Calculations on an O atom (bonded to 1 Si at 1.69 Å and 2 Al at 1.87 to 1.88 Å; 2.8 Å from the defect's centre; 0.1 Å into the amorphous SiO2 from the interface) at an O vacancy with added 2 H (charge +2; 1.8 Å into the amorphous Al2O3 from the interface) in a stack of bilayer of a-Al<sub>2</sub>O<sub>3</sub> on top of a-SiO<sub>2</sub> with HSE06 ΔSCF (remark: atoms' shifts narrowly missed their lab check; one small model of the interface; includes a wider rearrangement of the stack; includes this model's interface dipole) yield an O 1s chemical shift from the average binding energy in the bulk-like region of the amorphous Al<sub>2</sub>O<sub>3</sub> in the absence of the defect of 2.03 eV. With LAK on r2SCAN geometries, we obtain for an In atom (bonded to 5 O at 2.10 to 2.20 Å) in amorphous 2:3:1 indium-gallium-zinc oxide (melt-quench model no. 7, without defects) (remark: such values missed their lab check, which had only other elements; a learned potential made the glass) a nuclear quadrupole interaction constant C_Q(¹¹⁵In) of 199 MHz. With LAK on r2SCAN geometries, we obtain for an O atom (bonded to 3 In at 2.08 to 2.10 Å) (the lower in coupling of 2 such) in a-InZnO (In:Zn = 5:1) (melt-quench model no. 3, without defects) (remark: such values missed their lab check; a learned potential made the glass; the sign means little, as η is near 1) a ¹⁷O QCC (C_Q) of -5.04 MHz. Calculations on Pt at the Al position (Pt<sub>Al</sub>) in wurtzite AlN in P6<sub>3</sub>mc (charge 0, spin 3/2, about C3v symmetry, nucleus: N with 4 Al at 1.89 to 1.91 Å, 3.11 Å from the atom with the most spin) with HSE06 hybrid DFT yield a ¹⁴N isotropic hyperfine coupling constant of 2.00 MHz, a nitrogen-14 anisotropic hyperfine parameter (A∥ − a)/2 of 0.49 MHz, a ¹⁴N quadrupole coupling constant e²qQ/h of 0.06 MHz, a Voronoi atomic spin population ρ of 0.030 electrons, a s-orbital spin population in the atom's PAW sphere of 0.002 electrons and a p-orbital spin population in the atom's PAW sphere of 0.018 electrons.